Calculated properties

We ran r²SCAN on cubic BaIrAl<sub>3</sub> [Pm-3m] and found that its reflectance at 450 nm is 51 %, its reflectance at 550 nm is 44 %, its reflectance at 633 nm is 41 % and its reflectance at 650 nm is 40 %.

When monoclinic PdAgAu<sub>4</sub> [C2/m] is calculated with r²SCAN, the reflectance at 450 nm is 53 %, the reflectance at 550 nm is 61 %, the reflectance at 633 nm is 65 % and the reflectance at 650 nm is 66 %.

When tetragonal MgZr<sub>2</sub>Al<sub>2</sub> [P4/mbm] is calculated with r²SCAN, the reflectance at 450 nm is 46 %, the reflectance at 550 nm is 52 %, the reflectance at 633 nm is 55 % and the reflectance at 650 nm is 56 %.

We ran r²SCAN on LaNi3ZnAl [P2/m] and found that its reflectance at 450 nm is 52 %, its reflectance at 550 nm is 59 %, its reflectance at 633 nm is 60 % and its reflectance at 650 nm is 60 %.

When orthorhombic Ti<sub>4</sub>FeN<sub>2</sub> [Cmcm] is calculated with r²SCAN, the reflectance at 450 nm is 51 %, the reflectance at 550 nm is 53 %, the reflectance at 633 nm is 56 % and the reflectance at 650 nm is 56 %.

We ran r²SCAN on Fe3InSn5 [P6/mmm] and found that its reflectance at 450 nm is 65 %, its reflectance at 550 nm is 65 %, its reflectance at 633 nm is 62 % and its reflectance at 650 nm is 63 %.

We ran r²SCAN on orthorhombic CaCu<sub>10</sub>Ag [Pmmm] and found that its reflectance at 450 nm is 57 %, its reflectance at 550 nm is 64 %, its reflectance at 633 nm is 67 % and its reflectance at 650 nm is 67 %.

We ran r²SCAN on tetragonal La<sub>2</sub>Rh<sub>2</sub>AsPO<sub>2</sub> [P4mm] and found that its reflectance at 450 nm is 36 %, its reflectance at 550 nm is 40 %, its reflectance at 633 nm is 34 % and its reflectance at 650 nm is 32 %.